Within DFT-r2SCAN, CaRuB4 (Cmmm, no. 65) is found to have a plasma frequency ω_p of 3.15 eV, a root-mean-square Fermi velocity of 3.57 ×10⁵ m/s, a ρλ of 18.7 ×10⁻¹⁶ Ω m², a smallest principal plasma frequency of 2.22 eV, a maximum Drude plasma frequency of 3.89 eV and a ρ × λ (best axis) of 12.4 ×10⁻¹⁶ Ω m². Within DFT-r2SCAN, NiAg3Al6 (Pnnm, no. 58) is found to have a plasma frequency ω_p of 4.99 eV, a root-mean-square Fermi velocity of 8.05 ×10⁵ m/s, a ρλ of 17.0 ×10⁻¹⁶ Ω m², a smallest principal plasma frequency of 4.22 eV, a maximum Drude plasma frequency of 5.80 eV and a ρ × λ (best axis) of 13.4 ×10⁻¹⁶ Ω m². Sr3Rh4Ge4 (Immm) was studied in DFT-r2SCAN, where its plasma frequency ω_p equals 3.09 eV, its root-mean-square Fermi velocity equals 4.37 ×10⁵ m/s, its ρλ equals 25.5 ×10⁻¹⁶ Ω m², its smallest principal plasma frequency equals 1.91 eV, its maximum Drude plasma frequency equals 4.11 eV and its ρ × λ (best axis) equals 15.1 ×10⁻¹⁶ Ω m². Within DFT-r2SCAN, L10 VRh is found to have a plasma frequency ω_p of 7.07 eV, a root-mean-square Fermi velocity of 4.93 ×10⁵ m/s, a ρλ of 5.24 ×10⁻¹⁶ Ω m², a smallest principal plasma frequency of 7.04 eV, a maximum Drude plasma frequency of 7.08 eV and a ρ × λ (best axis) of 5.04 ×10⁻¹⁶ Ω m². Within DFT-r2SCAN, CuGa2Se4 (I-42m, no. 121) is found to have a plasma frequency ω_p of 2.64 eV, a root-mean-square Fermi velocity of 3.33 ×10⁵ m/s, a ρλ of 24.3 ×10⁻¹⁶ Ω m², a smallest principal plasma frequency of 1.82 eV, a maximum Drude plasma frequency of 2.97 eV and a ρ × λ (best axis) of 20.0 ×10⁻¹⁶ Ω m². Within DFT-r2SCAN, BaAg2P4 (Fddd, no. 70) is found to have a plasma frequency ω_p of 1.43 eV, a root-mean-square Fermi velocity of 4.66 ×10⁵ m/s, a ρλ of 115 ×10⁻¹⁶ Ω m², a smallest principal plasma frequency of 1.31 eV, a maximum Drude plasma frequency of 1.56 eV and a ρ × λ (best axis) of 101 ×10⁻¹⁶ Ω m². Within DFT-r2SCAN, La3Ga2Al9 (Immm, no. 71) is found to have a plasma frequency ω_p of 3.93 eV, a root-mean-square Fermi velocity of 6.80 ×10⁵ m/s, a ρλ of 23.1 ×10⁻¹⁶ Ω m², a smallest principal plasma frequency of 3.72 eV, a maximum Drude plasma frequency of 4.05 eV and a ρ × λ (best axis) of 21.5 ×10⁻¹⁶ Ω m². Y2AlB2 (Cmmm, no. 65) was studied in DFT-r2SCAN, where its plasma frequency ω_p equals 3.60 eV, its root-mean-square Fermi velocity equals 5.00 ×10⁵ m/s, its ρλ equals 20.6 ×10⁻¹⁶ Ω m², its smallest principal plasma frequency equals 2.94 eV, its maximum Drude plasma frequency equals 4.37 eV and its ρ × λ (best axis) equals 14.3 ×10⁻¹⁶ Ω m².